Computed values

Crystal, Case, Functional, Remark, Result
amorphous InGaZnO4 of low density (4.75 g/cm³), "Zn atom (bonded to 4 O at 1.93 to 1.99 Å), defect-free, quenched sample 4", r2SCAN meta-GGA, such values missed their lab check; a learned potential made the glass, quadrupole coupling C_Q of ⁶⁷Zn -12.5 MHz; field-gradient asymmetry η 0.42
amorphous oxide of Ga and Zn in the atomic ratio 1:5, "Zn atom (bonded to 4 O at 1.88 to 2.17 Å), undefected host, quenched structure no. 1", r2SCAN meta-GGA, such values missed their lab check; a learned potential made the glass, quadrupole coupling C_Q of ⁶⁷Zn 27.2 MHz; field-gradient asymmetry η 0.81
amorphous InGaZnO_x (In/Ga/Zn molar ratio 1/2/1), "Zn atom (bonded to 5 O; 3.59 Å from the defect) at an O vacancy holding two H (charge 0; as two H on metals; the missing O was bonded to 1 In, 2 Ga and 1 Zn; nearest metals Zn at 1.9 Å, Ga at 2.0 Å, In at 2.2 Å, Ga at 3.0 Å and Ga at 3.2 Å)", HSE06 on r2SCAN geometries, such values missed their lab check; a learned potential made the glass; includes a lasting rearrangement of the glass, quadrupole coupling C_Q of ⁶⁷Zn -23.7 MHz
amorphous InGaZnO_x (In/Ga/Zn molar ratio 5/1/6), "Zn atom (bonded to 4 O; 3.58 Å from the defect) at an O vacancy holding one H (charge -1; as H on metal; the missing O was bonded to 1 In, 1 Ga and 2 Zn; nearest metals Zn at 2.0 Å, In at 2.1 Å, Zn at 2.3 Å, Ga at 2.4 Å and Zn at 2.9 Å)", r2SCAN meta-GGA, "such values missed their lab check; a learned potential made the glass; it may ionize in a larger cell; metals trap two of the electrons, and in HSE06 such forms are almost never as stable as charge +1; the sign means little, as η is near 1", quadrupole coupling C_Q of ⁶⁷Zn 10.2 MHz; field-gradient asymmetry η 0.93
amorphous oxide of Ga and Zn in the atomic ratio 1:1, "Zn atom (bonded to 4 O; 3.26 Å from the defect) at interstitial H (charge -1; as H on metal; nearest metals Ga at 1.6 Å, Zn at 2.4 Å, Ga at 3.0 Å, Ga at 3.2 Å and Zn at 3.3 Å)", HSE06 on r2SCAN geometries, such values missed their lab check; a learned potential made the glass; usually not the lowest form at this charge, quadrupole coupling C_Q of ⁶⁷Zn 19.3 MHz
amorphous In-Ga-Zn oxide (In:Ga:Zn = 1:3:6), "Zn atom (bonded to 4 O; 3.75 Å from the defect) at interstitial H (charge -1; as a hydroxyl; nearest metals Zn at 2.4 Å, Zn at 2.7 Å, In at 2.7 Å, In at 2.7 Å and In at 2.8 Å)", r2SCAN meta-GGA, "such values missed their lab check; a learned potential made the glass; metals trap two of the electrons, and in HSE06 such forms are almost never as stable as charge +1; includes a lasting rearrangement of the glass", quadrupole coupling C_Q of ⁶⁷Zn -24.5 MHz; field-gradient asymmetry η 0.33
amorphous In-Zn oxide (In:Zn = 1:2), "Zn atom (bonded to 4 O at 1.90 to 1.98 Å), defect-free, quenched sample 2", LAK on r2SCAN geometries, such values missed their lab check; a learned potential made the glass, quadrupole coupling C_Q of ⁶⁷Zn 18.1 MHz
amorphous oxide of Ga and Zn in the atomic ratio 5:1, "Zn atom (bonded to 4 O; 2.90 Å from the defect) at interstitial H (charge -1; as a hydroxyl; nearest metals Ga at 2.4 Å, Ga at 2.4 Å, Zn at 2.9 Å, Ga at 2.9 Å and Ga at 3.3 Å)", HSE06 on r2SCAN geometries, "such values missed their lab check; a learned potential made the glass; metals trap two of the electrons, and in HSE06 such forms are almost never as stable as charge +1; the sign means little, as η is near 1", quadrupole coupling C_Q of ⁶⁷Zn 8.1 MHz